First-principles data

## CoHf$_{2}$Ni$_{2}$PtSi$_{4}$ in No. 8
PBE results
net magnetization: 0.07 μ_B/atom